InGa2AlO6 (R-3) (-0.75% equibiaxial strain in (0001)) was studied in r2SCAN, where its ε(0) equals 12.7.

Within r2SCAN, Ba2SrWO6 (Fm-3m) is found to have an ε(0) of 91.6.

CdSiF6 (R-3) was studied in r2SCAN, where its ε(0) equals 5.3.

Within r2SCAN, Al4CO4 (Cmc21) (-1% axial strain in the [010] direction) is found to have an ε(0) of 5.9.

BeCdSSe (R3m) was studied in PBEsol (remark: doubtful), where its ε(0) equals 10.6.

NaCaAs (F-43m) was studied in PBEsol, where its ε(0) equals 10.5.

CrVO4-type InPO4 (Cmcm) was studied in r2SCAN+D3(BJ) (remark: doubtful: it relaxed to a cell whose proportions differ from the given one's by over 8%), where its ε(0) equals 9.5.

K2Rb2SeSO6 (P3m1) was studied in PBEsol, where its ε(0) equals 9.4.

Li2CaGeSe2S2 (Fmm2) was studied in PBEsol, where its ε(0) equals 13.6.

Within r2SCAN, MgCdZnSe3 (Imm2) is found to have an ε(0) of 8.7.

MgCdPt2O6 (R3) was studied in r2SCAN (remark: doubtful), where its ε(0) equals 13.8.

Within r2SCAN+D3(BJ), Cu2InGaTe4 (I-4) (remark: doubtful) is found to have an ε(0) of 13.6.

Within PBEsol, Mo2WN6 (C222) (remark: doubtful) is found to have an ε(0) of 39.8.

Within r2SCAN, MgCd2Zn3S6 (P3m1) is found to have an ε(0) of 8.5.

CdZn3SeTe3 (Amm2) (+1% biaxial strain in the (010) plane) was studied in PBEsol (remark: doubtful), where its ε(0) equals 11.8.

cubic CaSiO3 perovskite (Pm-3m) was studied in LDA, where its ε(0) equals 20.6. In the lab, CaSiO3 (wollastonite, P-1) shows a static permittivity of 6.2.

Within PBEsol, LuSi2NbO8 (I-4m2) is found to have an ε(0) of 13.9.

Within PBEsol, BaPbBO3Br (P3) ((0001) in-plane biaxial strain of +2.4%, no out-of-plane cell relaxation) is found to have an ε(0) of 10.2.

Within r2SCAN+D3(BJ), KNaZr2O6 (Cm) is found to have an ε(0) of 13.9.

Ga4SiO8 (C2/m) (+1.5% equibiaxial strain in (001)) was studied in PBEsol, where its ε(0) equals 12.0.

Within PBEsol, Rb2PtSe2 (Immm) is found to have an ε(0) of 9.7.

Within PBEsol, BaCa2P2 (P-3m1) ([11-20] axis strained by +3%, remaining dimensions unchanged) is found to have an ε(0) of 16.9.

Within PBEsol, Al3PAs2 (P3m1) is found to have an ε(0) of 11.3.

Within PBEsol, Li2Ga2SeSTe2 (P1) is found to have an ε(0) of 9.6.